Task: estimate the DFT-HSE06 result for Te on O's site in monoclinic HfO2 (P21/c) (charge -1, spin 1/2, on the O site with 3 Hf at a mean 2.08 Å, about C1 symmetry, nucleus: Hf with 7 O at 2.05 to 2.28 Å, 5.45 Å from the atom with the most spin) (remark: hardly checked against measurements for such a metal; the orbital term is left out, and may be large; the isotropic part lacks core polarization).
Answer: ¹⁷⁷Hf Fermi contact hyperfine interaction 8.70 MHz and ¹⁷⁷Hf anisotropic hyperfine parameter b (A∥ = a + 2b) -0.24 MHz

Q: What does r2SCAN on HSE06 geometries give for the complex formed by O-site F and Hf-site Ti in ZrHfO4 (Pc) (polar orthorhombic phase, Hf and Zr in alternate (001) planes, charge +2, spin 1/2, on the O site with 1 Hf and 2 Zr at a mean 2.11 Å, about C1 symmetry, nucleus: Hf with 7 O at 2.11 to 2.22 Å, 2.16 Å from the atom with the most spin) (remark: hardly checked against measurements for such a metal; the isotropic part lacks core polarization)?
A: The ¹⁷⁷Hf Fermi contact hyperfine interaction is -15.5 MHz and the ¹⁷⁷Hf anisotropic hyperfine parameter b (A∥ = a + 2b) is -0.48 MHz.